Computed values

perovskite SrTiO3 with 1 Sr replaced by La and 1 Ti by Al in a supercell of 4 formula units, lowest-energy configuration found, (001) film under -1% biaxial strain, space group P2, pseudocubic axes with a ≤ b | r2SCAN+rVV10 (remark: not checked against measurements; for one orientation of the dopants) | lattice parameter along the a axis 3.827 Å | length of lattice vector b 3.827 Å | lattice constant c 3.911 Å | V per formula unit 57.27 Å³ | average inter-octahedral bond angle at the shared anions 171.9 degrees
yttrium-doped Hf0.5Zr0.5O2 in the polar Pca2_1 phase, Y on 6.25% of cation sites with compensating V_O on 1.56% of O sites, (111) film, -2% epitaxial strain, one Hf15Zr15Y2O63 SQS supercell | LDA (remark: not checked against measurements) | cell parameter a 5.156 Å | unit-cell dimension along the b axis 4.981 Å | c 5.023 Å
Al0.67Sc0.33N, layered hexagonal, buckling suppressed by constraint, La dopant on 16.7% of cation sites, epitaxially strained to the (0001) plane of the wurtzite phase at +3% biaxial strain, single Al24Sc16La8N48 SQS | r2SCAN (remark: not checked against measurements) | cell parameter a 3.526 Å | c 4.695 Å
anatase TiO2 with 1 La for Ti and 1 interstitial H in 16 formula units, lowest arrangement found, stress-free, space group Pm, the ideal anatase cell's axes a ≤ b | PBEsol (remark: not checked against measurements) | lattice parameter along the a axis 3.772 Å | length of lattice vector b 3.783 Å | lattice constant c 10.018 Å | V per formula unit 35.74 Å³ | greatest deviation of any interaxial angle from 90° 0.5 degrees